{"compound": "RuF3(OH)(H2O)2⁻ (aq)", "system": "oct., spin mult. 2", "method": "B3LYP-D4/C-PCM with no outer waters", "highest harmonic vibrational frequency [cm⁻¹]": 3784}
{"compound": "[Au(NH3)(H2O)3]³⁺(aq)", "system": "sq. planar, 2S + 1 = 1", "method": "B3LYP-D4/C-PCM with no outer waters", "highest harmonic vibrational frequency [cm⁻¹]": 3702}
{"compound": "aqueous [Mn(OH)(H2O)5]⁺", "system": "octahedral, sextet", "method": "B3LYP-D4/C-PCM with no outer waters", "highest harmonic vibrational frequency [cm⁻¹]": 3835}
{"compound": "aqueous [Ga(C2H3O3)(H2O)4]²⁺ ion", "system": "octahedral, singlet, ligand bound by 1 alcohol OH and 1 carboxyl O, protonated at coordinated alcohol O; ligand, in any protonation state: glycolate", "method": "B3LYP-D4/C-PCM with no outer waters", "highest harmonic vibrational frequency [cm⁻¹]": 3788}